Simulation summary

DFT-LDA predicts that Al-doped rutile TiO2 with 2 Al replacing Ti and 1 O vacancy per 16 formula units (lowest arrangement found, (110) film at -2% biaxial strain, space group Fmm2, the ideal rutile cell's axes a ≤ b, single domain at 0 K and fixed strain) (remark: the same calculation in r2SCAN+rVV10 missed its lab check; the rutile cell can't hold a distortion that may lower it; for one orientation of the dopants; the field probably drives it into or near another form; the cell is polar, so this may be a frozen ferroelectric's response; r2SCAN+rVV10 missed a lab check of how strain shifts anatase's soft mode; undoped rutile TiO2 comes out much too soft) has an induced out-of-plane polarisation at a field of 1 MV/cm, in the softer sense of 24.65 μC/cm2 and an electrostatic energy density stored at 1 MV/cm in the dielectrically softer direction along the film normal of 14.74 J/cm³. r2SCAN+rVV10 with PBEsol's Born charges and ε∞ predicts that Be-substituted rocksalt MgO (2 Be_Mg per 16-f.u. cell) (one quasi-random cell, (001) film clamped to the lattice of TiN, space group P1, pseudocubic axes a ≤ b, single domain at 0 K and fixed strain) (remark: not checked against measurements; r2SCAN+rVV10 missed a lab check of how strain shifts anatase's soft mode; r2SCAN+rVV10 misses the rise in permittivity seen in real (Be,Mg)O films) has an induced out-of-plane polarisation at a field of 1 MV/cm, in the softer sense of 0.68 μC/cm2 and an electrostatic energy density stored at 1 MV/cm in the dielectrically softer direction along the film normal of 0.34 J/cm³. r2SCAN+rVV10 with PBEsol's Born charges and ε∞ predicts that SrTiO3 with the perovskite structure ((111) film at +1% biaxial strain, space group Cc, pseudocubic axes a ≤ b ≤ c, single domain at 0 K and fixed strain) (remark: this method missed its lab check; functionals disagree on how polar it is; seems to include a switch that may be irreversible; the cell is polar, so this may be a frozen ferroelectric's response; r2SCAN+rVV10 missed a lab check of how strain shifts anatase's soft mode; omits the quantum motion that keeps real SrTiO3 non-polar) has an induced out-of-plane polarisation at a field of 1 MV/cm, in the softer sense of 35.44 μC/cm2 and an electrostatic energy density stored at 1 MV/cm in the dielectrically softer direction along the film normal of 6.55 J/cm³. DFT-LDA predicts that perovskite SrTiO3 with 4 Ba for Sr in 8 formula units (one quasi-random cell, (001) film at -3% biaxial strain, space group P42mc, pseudocubic axes a ≤ b, single domain at 0 K and fixed strain) (remark: the same calculation in r2SCAN+rVV10 missed its lab check; for one orientation of the dopants; the cell is polar, so this may be a frozen ferroelectric's response; r2SCAN+rVV10 missed a lab check of how strain shifts anatase's soft mode; omits the quantum motion that keeps real SrTiO3 non-polar) has an induced out-of-plane polarisation at a field of 1 MV/cm, in the softer sense of 2.37 μC/cm2 and an electrostatic energy density stored at 1 MV/cm in the dielectrically softer direction along the film normal of 1.21 J/cm³.